First-principles data

We ran r²SCAN on the Hf-Ni-Zn-Ga compound Hf3NiZn3Ga2 in P-62m, No. 189 and found that its magnetization M is 0.00 μ_B/atom. When the Ba-Pt-Bi compound Ba2PtBi2 in Immm, No. 71 is calculated with GGA-PBEsol, the magnetization M is 0.00 μ_B/atom. We ran r²SCAN on Mg6AuSb2 (magnesium gold antimonide) in P63/mcm, No. 193 and found that its magnetization M is 0.00 μ_B/atom. We ran r²SCAN on Ti3ON in Imm2 and found that its magnetization M is 0.00 μ_B/atom. When Hf2MoB2 (hafnium molybdenum boride) in P4/mbm, No. 127 is calculated with r²SCAN, the magnetization M is 0.00 μ_B/atom. We ran r²SCAN+rVV10 on LiTl2VO4 (lithium thallium vanadium oxide) in Cmc21, No. 36 and found that its magnetization M is 0.00 μ_B/atom. We ran r²SCAN on Tm2Zn17 in R-3m (remark: 4f moments left out) and found that its magnetization M is 0.00 μ_B/atom. We ran r²SCAN on CsRuAs in P4/nmm and found that its magnetization M is 0.00 μ_B/atom. We ran r²SCAN on SrRu2B2 in I4/mmm and found that its magnetization M is 0.00 μ_B/atom. We ran r²SCAN+rVV10 on Al(SCN)S in P-1, No. 2 and found that its magnetization M is 0.00 μ_B/atom. We ran r²SCAN+rVV10 on GeP in P63/mmc, No. 194 and found that its magnetization M is 0.00 μ_B/atom. We ran GGA-PBEsol on the Li-Cu-Sn compound LiCuSn2 in P4/mmm, No. 123 and found that its magnetization M is 0.00 μ_B/atom. When Li5ReN4 (lithium rhenium nitride) in Pmmn, No. 59 is calculated with r²SCAN, the magnetization M is 0.00 μ_B/atom. We ran r²SCAN+rVV10 on K3AgBr4 (potassium silver bromide) in R3m, No. 160 and found that its magnetization M is 0.00 μ_B/atom. We ran GGA-PBEsol on TlZrS2 in R-3m and found that its magnetization M is 0.00 μ_B/atom. When TiPdSi (titanium palladium silicide) in Pnma, No. 62 is calculated with r²SCAN, the magnetization M is 0.00 μ_B/atom. When Ir5Pt4B (iridium platinum boride) in R3m, No. 160 is calculated with r²SCAN, the magnetization M is 0.00 μ_B/atom. When Sn2TaMoS4 (tin tantalum molybdenum sulfide) in P-6m2, No. 187 is calculated with rev-vdW-DF2, the magnetization M is 0.00 μ_B/atom. When TaTeS in R3m, No. 160 is calculated with rev-vdW-DF2, the magnetization M is 0.00 μ_B/atom. When ScOI in R-3m, No. 166 is calculated with optB86b-vdW, the magnetization M is 0.00 μ_B/atom. We ran r²SCAN+rVV10 on AgCd2AlTe4 (silver cadmium aluminum telluride) in I-42m, No. 121 and found that its magnetization M is 0.00 μ_B/atom. When Tl2PdI4 in P4/mmm is calculated with r²SCAN+rVV10, the magnetization M is 0.00 μ_B/atom. When Sr(N3)2 in Ccce is calculated with r²SCAN, the magnetization M is 0.00 μ_B/atom. When HfAuGa in P-6m2 is calculated with r²SCAN, the magnetization M is 0.00 μ_B/atom. We ran r²SCAN on ScZrN2 (scandium zirconium nitride) in R-3m, No. 166 and found that its magnetization M is 0.00 μ_B/atom. When RbCuSe (rubidium copper selenide) in Cmcm, No. 63 is calculated with HSE, the magnetization M is 0.00 μ_B/atom. When Bi8GaB23S48 in P1 is calculated with r²SCAN+rVV10, the magnetization M is 0.00 μ_B/atom. We ran r²SCAN on La(OH)Se in P21/m, No. 11 and found that its magnetization M is 0.00 μ_B/atom. When SnNbO3 (tin niobium oxide) in R3m, No. 160 is calculated with r²SCAN, the magnetization M is 0.06 μ_B/atom. When CsCuS (cesium copper sulfide) in Cmcm, No. 63 is calculated with r²SCAN+rVV10, the magnetization M is 0.00 μ_B/atom. We ran r²SCAN on ThBe2H2 (thorium beryllium hydride) in P-3m1, No. 164 and found that its magnetization M is 0.00 μ_B/atom. We ran GGA-PBEsol on Hg3BO3 in R-3, No. 148 and found that its magnetization M is 0.00 μ_B/atom.